First-principles data

revPBE+D3(BJ) gives Ga3AlN2AsP (space group #8) (remark: doubtful: it includes the strain energy of another functional's geometry) an energy of mixing ΔE_mix (reference states: Ga3AlN2P2 and Ga3AlN2As2, both in space group Cmm2) of 3.000 meV/atom.